Simulation summary

| Crystal | Symmetry | System | Functional | Remark | Average electron effective mass [m0] |
|---|---|---|---|---|---|
| HgCd2S2Se | R3m, #160 | - | vdW-DF-cx | doubtful: the gap is so narrow that the bands may be inverted | 0.04 |
| Mg2SiS4 | P-3m1 | +2% uniaxial strain along [11-20] | DFT (r2SCAN) | - | 0.34 |
| C8H6N2O2Se4 | P-1, #2 | - | rVV10 | doubtful | 0.71 |
| C7H7ClO4 | P-1, #2 | (010) in-plane biaxial strain of +4.5% | rVV10 | doubtful | 6.81 |